RPBE on r²SCAN geometries run on CuAl2 (I4/mcm), dissolved Si, rich limits set by the pure elements or spontaneous vacancies, ignoring other compounds (remark: the same calculation in r2SCAN missed its lab check; this route is in doubt) finished: Cu-rich equilibrium activation enthalpy of diffusion via V_Al, with its most stable site as the zero of energy = 1.71 eV, equilibrium Ea for Al-vacancy-assisted diffusion from the ground-state site, Al-rich = 2.09 eV
DFT (r2SCAN) run on ScAl3 (Pm-3m), Ga impurity, chemical potentials bounded by the elemental phases or spontaneous vacancy formation, competing compounds not considered (remark: this method missed its lab check) finished: equilibrium Ea for Al-vacancy-assisted diffusion from the ground-state site, Al-rich = 2.55 eV, Sc-rich equilibrium activation enthalpy of diffusion via V_Al, with its most stable site as the zero of energy = 1.89 eV